[a collision-limit estimate on ωB97M-V//PBE0-D3(BJ)] the gas-phase reaction Se(iPr)Cl → SeCl + iPr (remark: not checked against measurements): log10 of an upper bound on the high-pressure rate constant in s⁻¹ (200 °C) = -8.3, log10 of an upper bound on the high-pressure rate constant in s⁻¹ (300 °C) = -3.6, log10 of an upper bound on the high-pressure rate constant in s⁻¹ (400 °C) = -0.2
[a collision-limit estimate on PBE0-D3(BJ)] the gas-phase reaction IrI2 → IrI + I (remark: not checked against measurements; spin-orbit coupling is treated only roughly): log10 of an upper bound on the high-pressure rate constant in s⁻¹ (200 °C) = -15.1, log10 of an upper bound on the high-pressure rate constant in s⁻¹ (300 °C) = -9.5, log10 of an upper bound on the high-pressure rate constant in s⁻¹ (400 °C) = -5.6
[a collision-limit estimate on ωB97M-V//PBE0-D3(BJ)] gas-phase reaction SiH2(thf) → SiH2 + THF, thf: tetrahydrofuran (remark: not checked against measurements): log10 of an upper bound on the high-pressure rate constant in s⁻¹ (200 °C) = 7.2, log10 of an upper bound on the high-pressure rate constant in s⁻¹ (300 °C) = 8.9, log10 of an upper bound on the high-pressure rate constant in s⁻¹ (400 °C) = 10.2
[a collision-limit estimate on r2SCAN-D4//PBE0-D3(BJ)] gas-phase reaction Zr(NMe2)3(SMe) → Zr(NMe2)3 + SMe (remark: not checked against measurements): log10 of an upper bound on the high-pressure rate constant in s⁻¹ (200 °C) = -21.4, log10 of an upper bound on the high-pressure rate constant in s⁻¹ (300 °C) = -14.4, log10 of an upper bound on the high-pressure rate constant in s⁻¹ (400 °C) = -9.5